Computed values

At the TM level, a neutral F interstitial defect in MgZn2Te3 [I-4m2] (30-atom simulation cell, with respect to the elemental phases) (remark: doubtful: it includes the strain energy of another functional's geometry) shows an energy of formation of -3.02 eV.
At the HISS level, Co3NiAg2Al6 [I4mm] shows a calculated E_gap of 0.00 eV.
At the SG4 level, V substituting for Ag in L12 Pt3Ag [Pm-3m] (1 in 8) (remark: doubtful) shows a substitution energy of -2.41 eV.
According to HSE06, S substituting for O in FrHO [Cmc21] (25% S) has a calculated largest gap near EF of 2.457 eV and a calculated energy gap between occupied and unoccupied states of 2.457 eV.
According to r2SCAN, a neutral O vacancy (site 1 of 3) in Sr3Gd4O9 [R3] (simulation box of 32 atoms) has a total magnetic moment per cell of 56 Bohr magnetons and a largest atomic spin magnetic moment of 6.796 Bohr magnetons.
At the PBEsol level, substitutional C on the Ge site in HfTi9Ge6 [P312] (sublattice concentration 1/12) shows an electronic DOS in a window of about ±0.4 eV centered on the Fermi energy of 0.733 states/eV per atom.
At the optB86b-vdW level, the (001) NiBiSe surface [P2_13] (d_slab = 9.2 Å) (remark: doubtful: it includes the strain energy of another functional's geometry) shows a surface energy γ of 0.70 J/m^2.
At the MS0 level, Ta2Mo2SSe6I [Cm] (middle pair) (remark: doubtful: the average over energy may be far from the value at the Fermi level itself, and can even change the other way) shows an electronic DOS in a window of about ±0.4 eV centered on the Fermi energy of 0.349 states/eV per atom.
At the HSE06 level, the (110) ScHfCu surface [I4mm] (d_slab = 8.9 Å) shows a calculated E_gap of 0.00 eV.
At the PBEsol level, the (101) MnFe2F8 surface [I-42m] (d_slab = 4.3 Å) (remark: not the ground state) shows a work function Φ of 6.52 eV.
According to PBEsol, Na2TlPS4 [I-42m] (remark: doubtful) has a CBM effective mass of 1.12 m0.
According to r2SCAN+D3(BJ), substitutional As on the Se site (site 4 of 4) in VMo2NbSe8 [P-6m2] (sublattice concentration 1/24) has a unit-cell parameter a of 3.358 angstrom, a c of 25.46 angstrom, an average distance from the impurity site to the 3 nearest atoms of 2.564 angstrom and an atomic volume change ΔΩ/Ω0 of -0.302 %.
At the r2SCAN level, the (100) ZrIn2Ga surface [I4/mmm] (d_slab = 8.2 Å) shows a mean distance to the closest neighbouring atom of 2.916 angstrom, a geometric slab thickness excluding atomic radii of 6.553 angstrom and a minimum nearest-neighbour distance of 2.820 angstrom.
At the PBEsol level, Hg substituting for In (site 2 of 3) in In3Al5P6As2 [Pm] (1 in 6) (remark: doubtful) shows a total magnetic moment per cell of 0.191 Bohr magnetons and a largest atomic spin magnetic moment of 0.034 Bohr magnetons.
According to HSE06, a neutral F interstitial defect in Cs3KAu2P2 [Pm] (simulation box of 32 atoms) has a calculated largest gap near EF of 1.009 eV, a calculated energy gap between occupied and unoccupied states of 0.371 eV, a total magnetic moment per cell of 1 Bohr magnetons and a largest atomic spin magnetic moment of 0.228 Bohr magnetons.
At the r2SCAN level, InGaAl2B2P6 [P1] shows an E_form of -0.37 eV/atom.
According to HSE06, a film, in (110) orientation, of Rh5CoAl4 (thickness ≈ 8 Å, Ga substituted for the outermost Al) has a magnetic moment of 0.31 μ_B/atom.
According to PBEsol, substitutional In on the Cd site in Cs3CdCl5 [I4/mcm] (sublattice concentration 1/4) has a substitution energy of 1.19 eV.
At the HSE06 level, Ta substituting for Sn in CaLa2SnO6 [R-3] (1 in 4) shows a calculated largest gap near EF of 4.018 eV, a calculated energy gap between occupied and unoccupied states of 1.761 eV, a total magnetic moment per cell of 1 Bohr magnetons and a largest atomic spin magnetic moment of 0.561 Bohr magnetons.
According to MGGAC, a sheet of In2Sb2S3Te3 [Pm] (1 layer) has an electronic DOS in a window of about ±0.2 eV centered on the Fermi energy of 0.221 states/eV per atom.
At the r2SCAN level, the (110) Ag7Cu3 surface [P4mm] (d_slab = 8.0 Å) shows a mean distance to the closest neighbouring atom of 2.669 angstrom, a geometric slab thickness excluding atomic radii of 6.182 angstrom and a minimum nearest-neighbour distance of 2.384 angstrom.
According to LDA, BaMoW2Se3 [P21/m] (remark: doubtful: it includes the strain energy of another functional's geometry) has an enthalpy of mixing ΔH_mix from the P63/m end members BaMo3Se3 and BaW3Se3 of -1.868 meV per atom.
According to HSE06, a neutral Ti-on-Al antisite defect (next to 10 Al and 2 Ti) in TiAl7 [Fm-3m] (32-atom simulation cell, Ti-rich chemical potentials) (remark: doubtful: it includes the strain energy of another functional's geometry) has an energy of formation of -1.18 eV.
According to PBEsol, a neutral C vacancy in TaMo3CN3 [P3m1] (32-atom cell) has an electronic DOS in a window of about ±0.4 eV centered on the Fermi energy of 0.418 states/eV per atom.